With r²SCAN, we obtain for La on Hf's site next to S on O's site in monoclinic HfO2 (P21/c) (charge -1, on the O site with 3 Hf at 2.04 to 2.14 Å) an average Bader charge of 3 O atoms 3.5 Å from the defect center of -1.35 e, an O Bader charge (one atom, 3.6 Å from the defect center) of -1.35 e, an O Bader charge (one atom, 3.8 Å from the defect center) of -1.35 e, an O Bader charge (one atom, 3.9 Å from the defect center) of -1.29 e and a Hf Bader charge (one atom, 4.0 Å from the defect center) of 2.63 e.